First-principles data

| Crystal | Symmetry | Case | Functional | Remark | Result |
|---|---|---|---|---|---|
| the reaction CH3OH* → CH3O* + H* on Mo(110) precovered with 5.3 Cl per nm² | - | 1.12 nm² cell | harmonic transition-state theory on RPBE//rev-vdW-DF2 | the layer rearranges into a higher form than its reference, and a lower one may exist; any barrier to entering the layer is left out | log10 γ (reaction probability per gas-phase collision with the surface, no blocking by the layer, 300 °C) -9.1 |
| conversion of surface-bound Zn(C2H5)2 and WO2Cl2 into surface-bound Zn(C2H5)2Cl and WO2Cl on W(110) | - | - | harmonic transition-state theory on rev-vdW-DF2 | this method missed its lab check on barriers; a bond is so stretched that an adsorbate may be little more than its pieces; the path's real top is probably higher; only an estimate, as no saddle converged | log10(k_rev/s⁻¹) at 300 °C, per site at unit coverages 7.0 |
| Ir | Fm-3m | cleavage through a sheet of interstitial B in the (111) plane, 3.91 B per nm² or 1 per 4 primitive cells of the plane, neutral cell, cut between atomic planes 2.22 Å apart, with B on the relaxed surface after cleaving | DFT (r2SCAN) | - | partial charge on boron from Bader analysis 0.52 e; d_min(B-Ir) 2.006 Å; B height above the topmost host atom 1.17 Å |
| gaseous Ru(NH2)2Cl2(CO)2 | - | - | ωB97X-D3(BJ) | - | net dipole moment 5.72 D |
| wurtzite AlN(0001) capacitor with shorted HfN(110) electrodes | - | tFE = 8 cation layers, HfN (rock salt) strained to the FE, abrupt interfaces, single domain | RPBE on r2SCAN+rVV10 geometries | the same calculation in HSE06 missed its lab check | EC − EF at the interface that the polarisation points away from 2.43 eV; conduction-band offset from the electrode Fermi level (P toward the interface) 1.41 eV; hole barrier height for polarization directed away from the interface 1.87 eV; hole injection barrier at the electrode to which the polarization points 2.89 eV |
| adatom of nitrogen on the RuAl(110) surface terminated by a mixed aluminum–ruthenium layer | - | least tightly bound of 4 adsorbed N per cell (5.3 per nm²), on its energetically most favorable site, with the others kept on the surface | rev-vdW-DF2 | - | N height above the topmost atoms of the clean surface 1.11 Å; closest nitrogen–ruthenium contact distance 1.87 Å; closest nitrogen–aluminum contact distance 1.91 Å; distance d_N–N to the nearest neighbouring N of the overlayer 3.37 Å; net charge on nitrogen (Bader partitioning) -1.13 e |
| otherwise bare InN(10-10) | - | reaction CH3* + H* → CH4(g) (recombinative desorption) at two top atoms that face each other across a trough (In-CH3 and N-H), A = 1.61 nm² per surface cell | transition-state theory on r2SCAN+rVV10 | this method missed its lab check on barriers | log10 of k in 1/s for the activated step at a temperature of 400 °C 1.6; log10 of k in 1/s for the activated step at a temperature of 550 °C 3.7; log10 of k in 1/s for the activated step at a temperature of 700 °C 5.2 |
| V_Ga near the interface of Al2SiO5 with the (0001) face of GaN | - | 6.1 Å into the GaN from interface 1 (Ga-face (0001) GaN against Al2SiO5), site bonded to 4 N | DFT (r2SCAN) | one site in one model; a broken-symmetry spin state; the same calculation in HSE06 missed its lab check | effective correlation energy U_eff at charge state 0 0.87 eV |
| clean (001)-oriented monoclinic ZrO2 surface | - | surface Zr atom (bonded to 5 O, and to O of the adsorbate; 0.9 Å below the adsorbate-free surface's top heavy atom) beside reacted MeOH (split into CH3O (on Zr) and H (on O)), areal coverage of 0.93 per square nanometer | r2SCAN ΔSCF on r2SCAN+rVV10 geometries | its lab check passed, but had no case like this; the surface is metastable, as it has a lower form; its calibration, in a metal, may not carry over; other products may be lower; less sure for a transition metal in a compound | Zr 3d5/2 binding energy (referenced to the vacuum level of the adsorbate-free surface, calibrated to one measured line) 187.23 eV |
| bilayer of GaSe-type GaInS2 (S-In-Ga-S from the bottom) on HfSe2 in AbC AccA stacking | - | sites labeled bottom to top, uppercase for anions and lowercase for cations, strained to the same lattice parameter | r2SCAN+rVV10 | not checked against measurements | Γ-point valence band edge referenced to the upper vacuum level -5.485 eV; share of the VBM partial charge density in layer 1 from the bottom 100 %; share of the VBM partial charge density in layer 2 from the bottom 0.00 %; vacuum-aligned CBM at M (top-side vacuum reference) -4.633 eV; projected weight of the lowest-energy conduction band state on layer 1 from the bottom 99 %; projected weight of the lowest-energy conduction band state on layer 2 from the bottom 1 % |
| indium zinc oxide (amorphous, 1 In per 5 Zn) | - | Zn atom (with a share of the trapped electrons; neighbours O at 1.95, 1.95 and 2.07 Å; nearest metal In at 2.68 Å; 1.95 Å from the defect) at an O vacancy (charge 0; the missing O was bonded to 2 In and 2 Zn; nearest metals In at 1.2 Å, Zn at 2.0 Å, In at 2.5 Å, Zn at 2.7 Å and Zn at 3.6 Å) | HSE06 ΔSCF on r2SCAN geometries | not checked against measurements; a learned potential made the glass | core-electron binding energy shift ΔCEBE of Zn 2p from the Zn mean in the defect-free film -0.06 eV |
| periclase (magnesium monoxide) | - | vacancy-Ti pair (Vac_O–Ti_Mg), charge 0, spin 1, about C4v symmetry, nucleus: Ti with 5 O at 2.14 to 2.27 Å, part of the defect and with the most spin | r2SCAN on HSE06 geometries | - | spin density integrated over the atom's Voronoi cell 1.632 electrons |
| hydroxylated α-cristobalite SiO2(101) (single silanols, 4.9 OH/nm²) | - | band of the twist of CH2 bonded to C and N (mixed with the rock of CH3 bonded to C; one mode per cell) at the reacting site after the step O-SiMe3* + SiH2(NEt2)2 → O-SiH2(NEt2)* + SiMe3(NEt2) (earlier: SiMe3(NMe2) binds at O-H and loses NMe2 as HNMe2), in-plane cell area of 1.6 nm² | DFT (PBEsol) | not checked against measurements; the product may have lower forms; rough, from few k-points | in-plane infrared intensity Ix + Iy per cell 15 km/mol |
| B substituting for Si at the Σ5 (210)[001] symmetric tilt grain boundary in diamond-cubic Si | - | charge -1, one solute atom per 0.99 nm² | DFT (PBEsol) | not checked against measurements; no finite-size charge correction | impurity segregation energy from substitutional solution in bulk silicon, energetically most favourable site (negative if bound) -0.14 eV |
| hexagonal niobium disilicide | P6222 | Ti diffusion by exchange with a vacancy, substituting for Nb, as a complex with a vacant Nb site | PBEsol on r2SCAN geometries | the same calculation in r2SCAN missed its lab check; an upper bound | activation energy of diffusion at a fixed vacancy concentration 4.76 eV |
| the reaction SiH2Cl2* → SiHCl2* + H* on Ni/Si-terminated NiSi(111) precovered with 6.9 Cl per nm² | - | 1.16 nm² cell | RPBE//rev-vdW-DF2 | the reactant is unbound in this method, so this means little | forward activation barrier from the adsorbed reactant 1.42 eV |
| hydroxylated monoclinic HfO2(-111) surface (2.3 terminal OH/nm², 2.3 bridging OH/nm²) | - | Hf atom (in C9H16HfN2; bonded to 2 N and 6 C, and to 2 O of the surface) of the adsorbed product of the step O-Hf(C5H5)(NMe2)2* + O → O-Hf(C5H5)(NMe2)(NMeCH2)* + OH (earlier: HfCp(NMe2)3 binds at O-H and loses NMe2 as HNMe2), areal coverage of 0.76 per square nanometer | HSE06 ΔSCF on r2SCAN+rVV10 geometries | its lab check passed, but had no case like this; its calibration, in a metal, may not carry over; the product may have lower forms; less sure for a transition metal in a compound | Hf 4f7/2 binding energy (referenced to the vacuum level of the adsorbate-free surface, calibrated to one measured line) 20.86 eV |
| dissociation of adsorbed Al(C2H5)3Cl into adsorbed Al(C2H5)2Cl and C2H5 on the Al-terminated NiAl(100) surface | - | - | rev-vdW-DF2 | - | d(Al–C) at the transition state for the bond being cleaved 2.78 Å; absolute value of the transition-state imaginary frequency, frozen slab 68 cm⁻¹; transition-state net Bader charge of the adsorbate -1.03 e; ZPVE correction to the forward barrier height -0.02 eV |
| dissociation of adsorbed SiHCl3 into adsorbed SiHCl2 and adsorbed Cl on Ni-terminated δ-Ni2Si(100), axes ordered b < a < c, at a PF3 precoverage of 2.9 nm⁻² | - | in-plane cell area 1.05 nm² | rev-vdW-DF2 | this method missed its lab check on clean surfaces' barriers; the layer rearranges into a higher form than its reference, and a lower one may exist | reverse barrier referenced to the products adsorbed separately 1.16 eV; transition-state energy relative to the gas-phase reactant -0.79 eV; ΔETS relative to the clean surface (gas-phase reference for both) 0.53 eV |
| SnF4(001) surface | - | ligand transfer F* + BCl3 → Cl* + BFCl2, which hands Cl to a top Sn atom (originally bonded to 6 F; already with 1 Cl in place of as many F), surface area of 1.65 nm² per cell | r2SCAN+rVV10 | - | Cl-Sn separation at the saddle point (bond formed in the reaction) 2.50 Å; B-F separation at the saddle point (bond formed in the reaction) 1.44 Å; boron-chlorine distance in the transition-state geometry, for the bond that breaks 2.44 Å; lower bound on the imaginary-mode wavenumber of the transition state 127 cm⁻¹ |
| bare Cu2O (111) substrate | - | surface O atom (bonded to 2 Cu, and to Si of the adsorbate; 0.3 Å above the adsorbate-free surface's top heavy atom) beside reacted SiH3(NiPr2) (split into C6H16NSi (on Cu and O) and H (on Cu)), areal coverage of 0.81 per square nanometer | r2SCAN+rVV10 | another termination may be more stable; the surface is metastable, as it has a lower form; includes a rearrangement of the slab; other products may be lower | shortest O–Cu bond 1.87 Å; longest O–Cu bond 2.03 Å; surface–adsorbate O–Si bond length 1.62 Å |
| Ru(0001) (clean) | - | band of the rock of CH3 bonded to C (mixed with the skeletal bend at CH bonded to two C and O; the 4th highest in wavenumber of 4 such; one mode per cell) at the reacting site after the step AlMe2(OiPr) → AlMe(OiPr)* + Me*, in-plane cell area of 1.0 nm² | r2SCAN+rVV10 | not checked against measurements; the product may have lower forms | integrated IR absorption intensity per cell, polarised along the surface normal 0.2 km/mol |
| stibnite antimony(III) sulfide | - | Cd substituting for Sb (Cd_Sb), Wyckoff position 4c, coordinated by 6 S at an average distance of 2.84 Å | DD-RSH-CAM | this method missed its lab check | upper limit of the stable charge-state range 1 e; lowest stable defect charge state -1 e |
| gaseous InOF | - | name: fluorooxoindium | binary-encounter-Bethe (BEB) theory on G0W0 levels//ωB97X-D3(BJ) | not checked against measurements | Maxwellian EII rate coefficient at kT_e = 2 eV 1.7e-16 m³/s; Maxwellian EII rate coefficient at kT_e = 3 eV 1.3e-15 m³/s; Maxwellian EII rate coefficient at kT_e = 5 eV 8.5e-15 m³/s; Maxwellian EII rate coefficient at kT_e = 10 eV 4.4e-14 m³/s |
| Si2H6 adsorbed on Si-terminated NiSi2(111) precovered with 7.8 CO per nm² | - | 1.15 nm² cell | rev-vdW-DF2 | the surface itself rearranges; the layer rearranges into a lower form than its reference; the layer has a lower arrangement that the search missed; the layer is metastable | longest Si–H bond in the adsorbed species 1.50 Å; Si–Si bond length in the adsorbate 2.35 Å |
| rutile germanium oxide | - | N substituting for O (N_O), M_tot = 0 μ_B at q = +5, M_tot = 1 μ_B at q = +4, metastable state at q = +4 | DD-r2SCAN | it has rearranged away from the named sites; the same atoms are lower as another defect; an unsure charge correction; from an extrapolated curve; such values missed their lab check | relaxation energy in charge state +4, from the equilibrium geometry of charge state +5 1.45 eV; electron–phonon coupling strength (Huang–Rhys factor) in charge state +4, from the geometry of charge state +5 30 |
| Y-substituted rutile TiO2 (8-f.u. supercell, 2 Y_Ti, 1 oxygen vacancy) | - | RuO2-clamped (110) epitaxial film, most stable arrangement identified, space group Cm, ideal rutile axis convention with a ≤ b | DFT (PBEsol) | not checked against measurements; the rutile cell may be better seen as another phase, as it has trigonal-prismatic sites; the rutile cell is partly reconstructed; for one orientation of the dopants; the film keeps a shear from its dopants' order | lattice parameter a 4.685 Å; lattice parameter b 4.898 Å; unit-cell edge length c 3.100 Å |
| Pt(CH2)(CH3)2Cp adsorbed on Pt(111) | - | - | optB88-vdW//rev-vdW-DF2 | the same calculation in rev-vdW-DF2 missed its lab check; an adsorbate's ring lies on the surface, and has nearly left its metal; some starts fell apart, so it may be short-lived | formation energy relative to Pt(s), CH4(g) and H2(g) 6.93 eV |
| Ta_i in amorphous In2O3 | - | net charge +5, mean of the cells | DFT (r2SCAN) | not checked against measurements; a learned potential made the glass; a saddle is unconfirmed; a lower path may be missing | activation barrier for moving 10 Å from the ground-state site 7.57 eV |
| clean GaN(10-10), with one Si atom in the nearest like top site that isn't bonded to the site | - | reaction NH3(g) → NH2* + H* (dissociative adsorption; NH2 goes to the Ga atom and H to the N atom) at two bonded surface atoms (bare Ga and bare N), 1.32 nm² cell | RPBE//r2SCAN+rVV10 | r2SCAN+rVV10 missed its lab check on barriers | apparent barrier referenced to separated reactants -0.28 eV; reverse barrier 1.22 eV |
| HF attack on a Ge(OH)3-OSiH3 cluster representing oxidized SiGe with Ge–O bond rupture in aqueous medium | - | associative attack at 1 molar etchant, with 4 more water molecules included explicitly | PBE0-D3(BJ)/SMD//B3LYP-D4 | this method missed its lab check | complexation free energy at 25 °C (reactant complex minus separated reactants) 20.2 kJ mol⁻¹; relative Gibbs energy of TS1 (Ge-F formation, 25 °C, separated reactants taken as zero) 39.1 kJ mol⁻¹; Gibbs energy change from the separated reactants to the first intermediate (adduct) at 25 °C 23.7 kJ mol⁻¹; TS2 free energy referenced to the free reactants (H-transfer step, T = 25 °C) 27.2 kJ mol⁻¹; second-intermediate free energy referenced to the free reactants (adduct, 25 °C) 28.2 kJ mol⁻¹; ΔG(separated reactants → Ge-O cleavage TS3) at 25 °C 34.6 kJ mol⁻¹ |
| rutile tin(IV) oxide | - | Sb-Ga pair (Sb_Sn–Ga_Sn), charge +1, spin 1/2, about Cs symmetry, nucleus: Sn with 6 O at 2.03 to 2.21 Å, 2.21 Å from the atom with the most spin | hybrid DFT (HSE06) | - | spin density integrated over the atom's Voronoi cell -0.006 electrons; integrated s spin density inside the atomic PAW sphere -0.003 electrons; integrated p spin density inside the atomic PAW sphere -0.006 electrons; d-orbital spin population in the atom's PAW sphere -0.003 electrons; atomic f spin population ρf (PAW sphere) 0.001 electrons |